| formula | space group | system | theory | remark | lowest stable defect charge state [e] |
|---|---|---|---|---|---|
| cubic ordered AlSb0.125As0.875 | F-43m | interstitial magnesium, an ordered alloy | DFT-HSE06 | a lower state may be missing; the guest may have taken a host atom's site; this method missed its lab check | 0.00 |
| monoclinic Al7BN8 | Cm | interstitial nickel, an ordered alloy | DFT-HSE06 | a lower state may be missing; a charge may not be stable; the carriers may be the host's own; a further charge may be stable; this method missed its lab check | -2 |